Computed values

At the ωB97M-V/C-PCM//B3LYP-D4 level, Zr–N bond breaking by acid (H3O⁺) hydrolysis at an oxidized zirconium nitride surface in water (cluster model: Zr(OH)3-NH2) (hydrolytic pathway, 1 M etchant, 3 added explicit waters) (remark: this method missed its lab check; includes the metal's uptake of water; the metal may hold too few waters) shows a Gibbs free energy of the TS relative to separated reactants, Zr-N cleavage with H transfer, at 25 °C of -110.3 kJ mol⁻¹ and a ΔG of the product complex vs. separated reactants (25 °C) of -175.4 kJ mol⁻¹.
At the PBE0-D3(BJ)/SMD//B3LYP-D4 level, the aqueous cleavage of the Mo-O bond of MoO2(OH)-OMoO2OH (a cluster model of MoO3) by acid hydrolysis with H3O⁺ (no further explicit waters, etchant at 1 mol/L, hydrolysis) (remark: this method missed its lab check; in ωB97M-V/SMD it lies below a neighboring minimum, so is no barrier from that side; includes the metal's uptake of water; the metal may hold too few waters; with so few waters the separated reactants lie too high, so the etchant seems too reactive; forms with a further bridge, which can be much lower, were left out) shows a ΔGTS relative to the free reactants for Mo–O bond scission at 25 °C of 42.5 kJ mol⁻¹.
According to ωB97M-V/C-PCM//B3LYP-D4, Ge-Ge bond oxidation by aqueous peracetic acid (Ge cluster model Ge(GeH3)2(OH)-GeH3) (concerted oxidation with 3 additional explicit waters, etchant concentration 1 mol L⁻¹) (remark: this method missed its lab check) has a ΔGTS relative to separated reactants, 2 Ge-O bond formations, Ge-Ge scission, O-O scission and H transfer, 25 °C of 123.7 kJ mol⁻¹.
According to LC-ωPBE-D3(BJ)/SMD//B3LYP-D4, the aqueous cleavage of the Sn-O bond of Sn(CH3)2(OH)-OSn(OH)2CH3 (a cluster model of a tin-oxo resist) by water (hydrolysis in pure water, 3 additional explicit water molecules) (remark: this method missed its lab check; no saddle was found, so a constrained structure stands in for it; includes the metal's uptake of water; the metal may hold too few waters; forms with a further bridge, which can be much lower, were left out) has a ΔGTS relative to the free reactants for Sn–O bond scission at 25 °C of 21.9 kJ mol⁻¹.
According to ωB97M-V/C-PCM//B3LYP-D4, the aqueous cleavage of the Si-Cl bond of Si(SiH3)3-Cl (a cluster model of silicon after a halogen's etch) by OH⁻ (2 further explicit waters, etchant at 1 mol/L, direct path with no adduct) (remark: this method missed its lab check; no saddle was found, so a constrained structure stands in for it) has a Gibbs energy at 25 °C of the activated complex (forming Si···O, breaking Si···Cl, transfer of H) minus that of the isolated reactants of 33.5 kJ mol⁻¹.
According to ωB97M-V/C-PCM//B3LYP-D4, the oxidation of the Ge–H bond of GeH3-H in aqueous H2O2/HCl solution (3 more explicit waters, c(etchant) = 1 mol/L, etchant preassembled, oxidation in one step) (remark: this method missed its lab check; probably too high, as this functional overestimates saddles with a long O-O bond) has a free-energy barrier from the separated reactants for formation of the Ge–O and H–O bonds with cleavage of the Ge–H and O–O bonds at 25 °C of 135.0 kJ mol⁻¹.
At the PBE0-D3(BJ)/SMD//B3LYP-D4 level, the aqueous-phase hydrolysis of the Y-O linkage by water in the Y(OH)F(H2O)-OY(OH)2(H2O) cluster representing Y2O3 (hydrolysis in pure water, 3 additional explicit water molecules) (remark: this method missed its lab check; includes the metal's uptake of water; the metal may hold too few waters; forms with a further bridge, which can be much lower, were left out) shows a ΔGTS relative to the free reactants for Y–O bond scission at 25 °C of -28.3 kJ mol⁻¹ and a ΔG of the product complex vs. separated reactants (25 °C) of -43.2 kJ mol⁻¹.
According to DLPNO-CCSD(T)/CBS//B3LYP-D4 plus ωB97M-V/SMD solvation, the aqueous oxidation of the Si-Si bond of SiH2(SiH3)-SiH3 (a cluster model of silicon) by H2O2 with HCl (3 further explicit waters, etchant at 1 mol/L, its parts already together, one-step oxidation) (remark: this method missed its lab check) has a GTS − G_reactants (separated reactants) for making 2 Si-O bonds, breaking Si-Si and O-O and transferring 2 H, at 25 °C of 134.6 kJ mol⁻¹.
According to ωB97M-V/C-PCM//B3LYP-D4, the aqueous oxidation of the Ge-Ge bond of GeH3-GeH3 (a cluster model of germanium) by H2O2 with HF (3 further explicit waters, etchant at 1 mol/L, its parts already together, one-step oxidation) (remark: this method missed its lab check; probably too high, as this functional overestimates saddles with a long O-O bond) has a ΔGTS relative to separated reactants, 2 Ge-O bond formations, Ge-Ge scission, O-O scission and H transfer, 25 °C of 172.3 kJ mol⁻¹.